Ti4Ta4W3 in C2/m; PET-OMat-S (machine-learned potential); ΔHf: 0.0 eV per atom
ZrCoNiSn in F-43m; MACE-MPA-0 (machine-learned potential) (remark: without LO-TO splitting); highest optical phonon frequency at Γ: 192 1/cm
K2RuBr6 in C2/m, (110) surface, 11.7 Å film; vdW-DF; DOS within ~0.2 eV of EF: 0.716 states/eV per atom; spin polarisation of the electronic states near the Fermi level: -99.98 %; max. atomic spin moment ms: 1.349 Bohr magnetons
Pt2PdNi5 in R3m; TM (remark: doubtful: it includes the strain energy of another functional's geometry); ΔHf: 0.0 eV per atom
Sc4CoPd2Zn in R-3m, neutral vacant Co site, cell size N_atoms = 32; r2SCAN; DOS within ~0.4 eV of EF: 0.652 states/eV per atom
BaSrCa2Au4In4 in C2/m; MACE-MPA-0 (machine-learned potential); transverse acoustic velocity vT in polycrystalline form: 1.522 km/s; elastic-constant Debye temperature TD: 167.9 K
ScNiAl in P31m, neutral vacant Ni site (9-fold site), cell size N_atoms = 27; rev-vdW-DF2; DOS within ~0.4 eV of EF: 0.716 states/eV per atom
NaTlS3 in Cm, neutral vacant Na site, cell size N_atoms = 30; r2SCAN; avg. 1NN radial relaxation around the defect (+ outward, − inward): -0.026 Å; displacement d_max of the most displaced host atom: 0.295 Å